DFT results

Within r²SCAN and r²SCAN+rVV10, Mg₄Te₃S (Pmm2, no. 25) is found to have a static dielectric constant κ of 7.2.